Computed values

r2SCAN gives sulvanite NbCu₃Te₄ a density of 6.22 g/cm³, an energy above competing phases of -101 meV/atom and a cohesive energy of 3.76 eV/atom.
r²SCAN+rVV10 predicts that GdPb₂NaTe₄ (space group #139) has a density of 6.97 g/cm³, an energy above competing phases of 28 meV/atom and a cohesive energy of 3.70 eV/atom.
PBEsol predicts that antiperovskite InSc₃C (space group #221) has a density of 4.76 g/cm³ and a states at Fermi level of 0.09 per eV per atom.
r2SCAN predicts that NaPtAs (space group I41md) has a density of 7.65 g/cm³, a cohesive energy of 3.74 eV/atom and a states at Fermi level of 0.29 per eV per atom.